Calculated properties

| Crystal | Space group | Method | Remark | Highest-frequency Γ mode without LO–TO splitting [1/cm] |
|---|---|---|---|---|
| Fe3Co5 | Pm | MACE-MPA-0 (machine-learned potential) | doubtful; without LO-TO splitting | 290 |